According to rev-vdW-DF2, the band of the bend of CH bonded to two C and Ru (mixed with the C-C stretch of CH bonded to two C and Ru; the 3rd highest in wavenumber of 6 such; 2 modes per cell) at the reacting site after the step RuCp2 → Ru(C5H5)* + C5H5* on Ta(110) (clean) (1.2 nm² supercell) (remark: not checked against measurements; the product may have lower forms) has a surface-normal component of the infrared intensity per cell of 0.1 km/mol.

At the r²SCAN level, an O atom (of a hydroxyl; neighbours Ga at 1.92 Å (which has 4 O), In at 2.15 Å (6 O); H at 0.989 Å; 0.99 Å from the defect) at an O vacancy holding two H (charge +2; as one H on metal and a hydroxyl; the missing O was bonded to 1 In, 1 Ga and 1 Zn; nearest metals Ga at 1.7 Å, In at 2.3 Å, Zn at 2.4 Å, In at 3.3 Å and Zn at 3.4 Å) in amorphous phase of In-Ga-Zn-O with 2:1:2 cation stoichiometry (remark: such values missed their lab check; a learned potential made the glass; the sign means little, as η is near 1) shows a ¹⁷O C_Q of -4.98 MHz and a quadrupolar asymmetry of 1.

At the rev-vdW-DF2//r2SCAN+rVV10 level, the reaction B-O-H* + AlMe3 → B-O-AlMe2* + CH4 (next cycle's ligand exchange; following O-H* + BCl3 → O-BCl2* + HCl and then O-BCl2* + H2O → O-BCl(OH)* + HCl and then O-BCl(OH)* + H2O → O-B(OH)2* + HCl; the grafted B is bonded to one O of the surface) on α-cristobalite SiO2(101) with a single-silanol density of 4.9 nm⁻² (1.63 nm² surface cell) (remark: r2SCAN+rVV10 missed its lab check on barriers) shows an activation energy from the adsorbed state of 0.50 eV and a ΔE_TS (vs. separated reactants) of -0.46 eV.

According to r2SCAN + one-dimensional multiphonon theory with HSE06 coupling, palladium at the gallium position in β-gallium oxide (space group C2/m, monoclinic) (Ga site with O coordination number 6 and average bond distance 2.00 Å, supercell moment 0 μB for charge +1, 1 μB for charge 0) (remark: the host also self-traps holes; such values missed their lab check badly, and real capture can be far faster) has a direct multiphonon-emission cross section for valence-band hole capture at 300 K, q = 0 of 6.5e-17 cm².

At the r²SCAN level, a Ga atom (bonded to 4 O; 3.48 Å from the defect) at interstitial H (charge -1; as H on metal; nearest metals In at 1.8 Å, In at 2.0 Å, Ga at 3.1 Å, Ga at 3.5 Å and Ga at 3.7 Å) in amorphous oxide of In and Ga in the atomic ratio 1:1 (remark: such values missed their lab check; a learned potential made the glass; usually not the lowest form at this charge) shows a gallium-71 quadrupolar coupling C_Q of 22.2 MHz and a quadrupolar asymmetry of 0.58.

At the LDA level, Pca2₁ ZrO2 with 3.12% Sc on cation sites and 1.56% H on anion sites (zero stress, one Zr31ScO63H special quasirandom structure (SQS)) (remark: not checked against measurements) shows a computed bandgap energy (counting any defect levels) of 3.85 eV.

According to r²SCAN, the recoil ejection of Al from the surface of O/Al(111) at a coverage of 3.6 atoms/nm² (Al given momentum along the outward surface normal, 6 Al-Al and 2 Al-O bonds to the rest of the surface, Δz = 0.61 Å below the highest atom, 0.83 nm² cell, 0 K) (remark: this method missed its lab check on differences between elements' cohesive energies) has a single-point removal energy of neutral Al with no geometry optimization of 6.25 eV.

At the rev-vdW-DF2 level, the reaction TiCl4* → TiCl3* + Cl* on Al-terminated γ-TiAl(110) precovered with 8.8 Cl per nm² (1.37 nm² cell) (remark: this method missed its lab check on clean surfaces' barriers; the layer has a lower arrangement that the search missed; the surface itself rearranges; the layer rearranges into a higher form than its reference, and a lower one may exist; the search may have missed a lower arrangement of the layer; may include a further rebuilding of the surface; the layer is metastable; only an estimate, as no saddle converged; it binds differently on the clean surface) shows an E_TS(covered) − E_TS(clean), both relative to the gas phase of 3.80 eV.

At the r²SCAN level, O vacancy with added F near the amorphous La2O3/amorphous SiO2 interface (3.1 Å into the a-La2O3 from interface 1) (remark: one site in one model; the glass itself may hold the carrier; a lower electronic state wasn't relaxed; the same calculation in HSE06 missed its lab check) shows a thermodynamic charge-state transition energy (0/-1) measured from the valence band top of amorphous La2O3 of 3.62 eV.

At the r²SCAN level, an O atom (of a hydroxyl; neighbours Ga at 1.92 Å (which has 4 O), Ga at 2.13 Å (5 O), In at 2.42 Å (6 O); H at 0.991 Å; 0.99 Å from the defect) at interstitial H (charge -1; as a hydroxyl; nearest metals Ga at 2.4 Å, Ga at 2.5 Å, Ga at 2.6 Å, Ga at 2.6 Å and In at 2.8 Å) in amorphous oxide of In and Ga in the atomic ratio 1:2 (remark: not checked against measurements; a learned potential made the glass; metals trap two of the electrons, and in HSE06 such forms are almost never as stable as charge +1; includes a lasting rearrangement of the glass; without the cell's charged background, about 0.2 eV higher per unit of positive charge; with the core hole its sign may differ) shows an O 1s BE shift (initial state only) vs. mean O BE of the defect-free film of -0.10 eV and a ΔE_B(O 1s, initial state) with respect to the same site in the defect-free cell of 0.10 eV.

According to r²SCAN, a Ga atom (bonded to 4 O; 3.87 Å from the defect) at interstitial H (charge -1; as a hydroxyl; nearest metals Ga at 2.4 Å, Zn at 2.7 Å, Ga at 2.7 Å, Ga at 3.0 Å and Zn at 3.1 Å) in amorphous oxide of Ga and Zn in the atomic ratio 2:1 (remark: such values missed their lab check; a learned potential made the glass; metals trap two of the electrons) has a gallium-71 quadrupolar coupling C_Q of 14.0 MHz and a quadrupolar asymmetry of 0.64.

At the r2SCAN with HSE06 band edges level, Mn on Ga's site in zinc-blende GaP (space group F-43m) (remark: a further charge may be stable; this method missed its lab check) shows a maximum stable charge state, q_max of 0.00 e and a lower limit of the stable charge states of -1 e.

According to r2SCAN ΔSCF on r2SCAN+rVV10 geometries, a Ta atom (bonded to 5 F, and to 2 O of the surface) of intact adsorbed TaF5 on hydroxylated m-HfO2(-111) slab with 2.3 singly coordinated and 2.3 bridge-bonded OH groups per nm² of surface (at a coverage of 0.76/nm²) (remark: not checked against measurements; partly dissociated, with a bond stretched by over 18%; a bond of the surface opens; less sure for a transition metal in a compound) has a Ta 4f7/2 core-level shift with respect to Ta bound to 5 F atoms in gaseous TaF5 of -3.17 eV, an initial-state contribution to the Ta 4f7/2 core-level shift relative to Ta bonded to 5 F in gas-phase TaF5 of -1.13 eV and a final-state relaxation contribution to the Ta 4f7/2 chemical shift from tantalum bonded to 5 fluorine atoms in the free TaF5 molecule of -2.04 eV.

At the r²SCAN level, O vacancy with added N near the amorphous HfO2/amorphous SiO2 interface (0.3 Å into the a-HfO2 from interface 1) (remark: one site in one model; a lower structure may be missing; not checked against measurements) shows an energy of reaction for passivation, atoms referenced to N2 molecules, Fermi energy at midgap of a-HfO2 (negative = exothermic) of -1.36 eV and an energy change on passivation from NH3, evolving 3/2 H2, with the Fermi level at midgap of amorphous HfO2 (exothermic < 0) of -0.37 eV.

At the r²SCAN level, Sn-for-Si substitution at the (112)[1-10] symmetric tilt grain boundary in WSi2 with the C11b structure (area per solute atom of 0.82 nm²) (remark: not checked against measurements) shows a Δ(2γ_int) per solute atom in the Rice-Wang model, solute at its most stable site on either fracture surface (negative = embrittling) of -1.48 eV, a W_sep(segregated) − W_sep(clean), solute at the lowest-energy site on either fracture surface of -0.29 J/m2 and a fracture-surface segregation energy, lowest over the sites of both surfaces, relative to substitutional solute in bulk WSi2 (negative = attractive) of -2.43 eV.

At the HSE06 on r2SCAN geometries level, an O atom (bonded to 2 Ga and 2 Zn; 3.51 Å from the defect) at an O vacancy (charge +2; the missing O was bonded to 1 In, 1 Ga and 1 Zn; nearest metals Zn at 1.9 Å, In at 2.2 Å, Zn at 2.5 Å, Ga at 3.1 Å and Zn at 3.4 Å) in InGaZnO4 quenched into the amorphous state at 270 K ps⁻¹ (remark: such values missed their lab check; a learned potential made the glass; includes a lasting rearrangement of the glass) shows a ¹⁷O C_Q of -2.76 MHz.

At the rev-vdW-DF2//r2SCAN+rVV10 level, the reaction Zn(PEt3)* + 2 F* → Zn vacancy + ZnF2(PEt3)(g) at a top Zn atom (originally bonded to 5 F) on ZnF2(110) (1.65 nm² cell) (remark: not checked against measurements) shows an etch product desorption energy of 3.96 eV.

According to rev-vdW-DF2, CH3C(CH)CH3 on Al-terminated D0₂₃-ZrAl3(110) (remark: this method missed its lab check) has an energy of formation from CH4(g) and H2(g) of 2.75 eV.

According to HSE06, vanadium at the titanium position in anatase titanium dioxide (space group I41/amd, tetragonal) (charge -1, spin 1, about C2v symmetry, nucleus: Ti with 6 O at 1.88 to 1.99 Å, 3.75 Å from the atom with the most spin, mean of 2 alike) has a Voronoi spin population of the atom of 0.013 electrons and an atomic d spin population ρ_d (PAW sphere) of 0.013 electrons.

According to r²SCAN, NiSi (MnP-type), (111) twin boundary, Al on Si site (solute on the Si site 1.1 Å away from the interface plane, boundary area of 1.14 nm² per solute atom) (remark: not checked against measurements) has a segregation energy from substitutional solution in the NiSi bulk (negative when the solute is bound) of 0.43 eV.

At the HSE06 level, rhodium at the tin position in rutile tin dioxide (space group P42/mnm, tetragonal) (lowest formation energy configuration for each q) (remark: not checked against measurements) shows a ΔE^f (q = -1, E_F = E_v, hydrostatic, ΔV/V_0 = -1.5%) of -44 meV, a ΔE^f (q = -1, E_F = E_v, hydrostatic, ΔV/V_0 = +1.5%) of 40 meV, a formation energy at -2% (001) biaxial strain relative to the unstrained crystal, charge state -1, Fermi level at the valence band maximum of -67 meV, a formation energy at +2% (001) biaxial strain relative to the unstrained crystal, charge state -1, Fermi level at the valence band maximum of 68 meV, a change in defect formation energy at -1% strain under uniaxial stress along [100], charge state -1, Fermi level at the VBM of -5 meV and a change in defect formation energy at +1% strain under uniaxial stress along [100], charge state -1, Fermi level at the VBM of 8 meV.

According to ωB97M-V/SMD//B3LYP-D4, the breaking of the Ga-Sb bond in a cluster model of GaSb, Ga(OH)2(H2O)-SbH2, on reaction with HF in the aqueous phase (3 extra explicit H2O, [etchant] = 1 M, incoming ligand coordinates to the metal first) (remark: this method missed its lab check; the metal has fewer neighbors than in many solids, so may react far more easily than its film; the metal may hold too few waters; ωB97M-V's barriers on metals are below measured ones) has a log10 of the reaction rate per bond in 1/s from the Eyring equation at 25 °C with 1 M etchant of -5.8.

At the ωB97M-V//PBE0-D3(BJ) level, the gas-phase reaction [W(OMe)5]2 → 2 W(OMe)5 (remark: not checked against measurements; a ground state's spin is unsure) shows a Gibbs free energy of reaction at 700 K and 1 bar of -3 kJ mol⁻¹.

According to HSE06 on r2SCAN geometries, a Ga atom (bonded to 5 O; 3.33 Å from the defect) at an O vacancy holding two H (charge 0; as two H on metals; the missing O was bonded to 3 Ga and 1 Zn; nearest metals Ga at 1.7 Å, Ga at 2.0 Å, Ga at 2.4 Å, Zn at 2.7 Å and Ga at 3.5 Å) in amorphous In-Ga-Zn oxide (In:Ga:Zn = 1:4:1) (remark: such values missed their lab check; a learned potential made the glass) has a gallium-71 quadrupolar coupling C_Q of -20.9 MHz.